{"formula": "monoclinic ScAuOSe", "sg": "P21, #4", "xc": "TASK", "computed widest DOS gap near the Fermi level E_F [eV]": 2.083, "computed gap between the highest occupied and lowest unoccupied levels [eV]": 2.083}
{"formula": "(100) tetragonal YCuOSe surface", "sg": "P4/nmm, #129", "case": "9.6-Å-thick slab", "xc": "DFT (PBEsol)", "IP [eV]": 3.75}
{"formula": "Pt3Cu7", "sg": "P-1", "case": "neutral Cu vacancy (site 4 of 4), 30-atom cell, Pt-rich", "xc": "DFT (r2SCAN)", "defect formation energy [eV]": 1.15}
{"formula": "ramsdellite TiO2", "case": "Lu on the Ti site, sublattice concentration 1/8", "xc": "GAM", "ΔE_sub [eV]": 1.43}
{"formula": "tetragonal Cs2MgI4", "sg": "I4/mmm, #139", "case": "neutral Mg vacancy, 35-atom cell, chemical potentials of the pure elements", "xc": "hybrid DFT (HSE06)", "remark": "doubtful: it includes the strain energy of another functional's geometry", "defect formation energy [eV]": 5.46}
{"formula": "(110) tetragonal TaRh8 surface", "sg": "I4/mmm, #139", "case": "11.4-Å-thick slab", "xc": "N12", "electronic DOS in a window of about ±0.2 eV centered on the Fermi energy [states/eV per atom]": 1.417}
{"formula": "Rb2NbO3F", "case": "slab cut parallel to the (100) plane, ~10 Å thick, outermost Rb replaced by Cs", "xc": "optB88-vdW", "computed band gap [eV]": 0.39}
{"formula": "Fr2ScAgCl6", "sg": "Fm-3m", "xc": "hybrid DFT (HSE06)", "computed band gap [eV]": 4.96}
{"formula": "Ta3AlC2 MAX phase", "case": "Mg on the Al site, sublattice concentration 1/8", "xc": "DFT (r2SCAN)", "electronic DOS in a window of about ±0.4 eV centered on the Fermi energy [states/eV per atom]": 0.233}
{"formula": "orthorhombic Cd2HgS2Te", "sg": "Imm2, #44", "case": "neutral Cd vacancy, 30-atom cell, chemical potentials of the pure elements", "xc": "PBEsol+D3(BJ)", "remark": "doubtful: it includes the strain energy of another functional's geometry", "defect formation energy [eV]": 3.17}
{"formula": "CaPt2ZnSi", "sg": "P4/nmm", "case": "neutral Ca vacancy, 30-atom cell, from the pure elements", "xc": "SOGGA", "remark": "doubtful: it includes the strain energy of another functional's geometry", "defect formation energy [eV]": 3.69}
{"formula": "Ni3CuAl2", "sg": "Cmmm", "case": "(100) surface, 6.9 Å film", "xc": "DFT (PBEsol)", "workfunction [eV]": 4.58}
{"formula": "rhombohedral SrMg2YAu4", "sg": "R-3m, #166", "case": "neutral Mg vacancy, 32-atom cell, chemical potentials of the pure elements", "xc": "DFT (r2SCAN)", "remark": "doubtful", "defect formation energy [eV]": 1.31}
{"formula": "monoclinic LiSb3O8", "sg": "P21/c, #14", "case": "Zn on the Li site, sublattice concentration 1/4", "xc": "DFT (PBEsol)", "ΔE_sub [eV]": 1.41}
{"formula": "trigonal LiMnIrO6", "sg": "P312, #149", "xc": "DFT (PBEsol)", "remark": "doubtful: a reported test of magnetic order or of stability may not show what is said of it", "magnetization M [Bohr magnetons per atom]": 0.12}
{"formula": "rhombohedral GeSi6C", "sg": "R3m, #160", "xc": "DFT (r2SCAN)", "lattice constant a [Å]": 3.712, "unit-cell edge length c [Å]": 36.50, "crystal density [g cm⁻³]": 2.896, "average nearest-neighbor distance [Å]": 2.193, "smallest interatomic separation [Å]": 1.899}